DFT results

ScGaTi₂NbSbO₁₂ (space group Cm, #8) / DFT (r2SCAN) (remark: without LO-TO splitting) / maximum zone-center phonon frequency (no LO-TO splitting): 836 1/cm
Bi₃NbO₇ (space group P1̄, #2) / hybrid DFT (HSE06) (remark: without LO-TO splitting) / maximum zone-center phonon frequency (no LO-TO splitting): 825 1/cm
MnV₅O₁₂ (space group Pm, #6) / r2SCAN+U (remark: without LO-TO splitting) / maximum zone-center phonon frequency (no LO-TO splitting): 825 1/cm
La2Ti3O9 (space group P21/m) / r2SCANh (remark: without LO-TO splitting) / maximum zone-center phonon frequency (no LO-TO splitting): 815 1/cm
TiGeWO₆ (space group P1, #1) / r2SCANh (remark: without LO-TO splitting) / maximum zone-center phonon frequency (no LO-TO splitting): 961 1/cm
MoO(OH) (space group Pmn21) / r2SCAN+U (remark: without LO-TO splitting) / maximum zone-center phonon frequency (no LO-TO splitting): 2400 1/cm
K₂CdSnTeSeS₂ (space group P1, #1) / r2SCANh (remark: without LO-TO splitting) / maximum zone-center phonon frequency (no LO-TO splitting): 347 1/cm
Hg₂Zn₃S₅ (space group C2, #5) / r2SCANh (remark: without LO-TO splitting) / maximum zone-center phonon frequency (no LO-TO splitting): 322 1/cm
Rb₃LuGe₂O₇ (space group P6₃/mmc, #194) / r2SCANh (remark: without LO-TO splitting) / maximum zone-center phonon frequency (no LO-TO splitting): 932 1/cm
Zr₃Pt₃Sb₄ (space group I4̄3d, #220) / DFT (r2SCAN) (remark: without LO-TO splitting) / maximum zone-center phonon frequency (no LO-TO splitting): 212 1/cm
Fe₄B₆O₁₃ (space group Cc, #9) / r2SCAN+U (remark: without LO-TO splitting) / maximum zone-center phonon frequency (no LO-TO splitting): 1429 1/cm
thallium indium disulfide-II / DFT-PBEsol (remark: without LO-TO splitting) / maximum zone-center phonon frequency (no LO-TO splitting): 268 1/cm